First-principles data

formula  symmetry  theory  remark  intrinsic thermopower at 300 K [μV/K]  intrinsic thermopower at 600 K [μV/K]  intrinsic thermopower at 900 K [μV/K]
Ba2PtO3  Immm  r2SCAN with spin–orbit coupling  The undoped crystal's own electrons and holes change the coefficient by 10 μV/K or more up to 10¹⁸ per cm³ at 300 K, up to 10²⁰ at 600 K and up to 10²⁰ at 900 K, and the second set's often at heavier doping and lower temperature too. Those values, of which some even have their sign reversed, hang on the gap, and on giving electrons and holes the same relaxation time. r2SCAN usually makes a gap too narrow. HSE06 gives these bands a gap of 1.71 eV  -470  -296  -229